Simulation summary

amorphous SiO2 surface bearing 4.1 OH groups per nm², reaction O-H* + O-VCl3* → (O)2VCl2* + HCl (later ligand exchange; following O-H* + VCl4 → O-VCl3* + HCl; the grafted V is bonded to one O and one OH of the surface), surface cell area 1.45 nm²
functional: r2SCAN+rVV10
remark: not checked against measurements; one patch of a glass that a learned potential made
ΔE_rxn (separated products): 0.77 eV
pre-desorption reaction energy (to adsorbed products): 0.43 eV
desorption energy of the gaseous product: 0.34 eV

hydrogenated amorphous silicon carbide (a-SiC:H, 42 at.% H, Si40C44H60 cell), reaction Si-CH3 + HBr → Si-Br + CH4 of one molecule with one Si-CH3 bond, 3 typical bonds, averaged
functional: PBE0-D3(BJ) on r2SCAN+rVV10 geometries
remark: the same calculation in r2SCAN+rVV10 missed its lab check on reaction energies; the glass is a bond-switching model
reaction energy E_rxn (w.r.t. the isolated molecule and bare glass, by-product outgassed, negative if downhill): -1.28 eV

reaction Ir(MeCp)(cod)* → Ir(cod)* + (MeCp)* on Ir(100), cod: 1,5-cyclooctadiene
functional: rev-vdW-DF2
remark: this method puts whole depositions too far uphill
Δ_rE for separately adsorbed species: -4.06 eV

reaction Al(iPr-amd)Cl* → Al(iPr-amd)* + Cl* on Al-terminated NiAl(100), iPr-amd: N,N'-diisopropylacetamidinate
functional: optB88-vdW//rev-vdW-DF2
remark: this method puts whole depositions too far uphill
Δ_rE for separately adsorbed species: 0.14 eV

the reaction Ru(PhEt)* + O* → Ru* + cyclo[C(CH2CH3)CH(O)CHCHCHCH]* on Ru(10-11), PhEt: ethylbenzene
functional: optB88-vdW//rev-vdW-DF2
remark: this method puts whole depositions too far uphill
Δ_rE for separately adsorbed species: 0.99 eV

Ru(CH3C(CH2)CH3)Cl3* → RuCl3* + CH3C(CH2)CH3* on the Al/Ru-terminated RuAl(110) surface
functional: RPBE//rev-vdW-DF2
remark: this method puts whole depositions too far uphill
Δ_rE for separately adsorbed species: -0.02 eV

Ti(CH2)(CH3)* → Ti(CH3)* + CH2* on the Si/Ti-terminated C54-TiSi2(131) surface, indexed with a < b < c
functional: rev-vdW-DF2
remark: this method puts whole depositions too far uphill
Δ_rE for separately adsorbed species: 0.36 eV

the reaction AlH(CH3)2* → AlH(CH3)* + CH3* on Al-terminated Al3Ta(110) precovered with 8.6 CH3O per nm², 1.4 nm² cell
functional: r2SCAN+rVV10//rev-vdW-DF2
remark: this method puts whole depositions too far uphill; the surface itself rearranges; the layer rearranges into a higher form than its reference, and a lower one may exist; an adsorbed state may be short-lived; the layer rearranges into a lower form than its reference; the layer has a lower arrangement that the search missed
Δ_rE for separately adsorbed species: -0.10 eV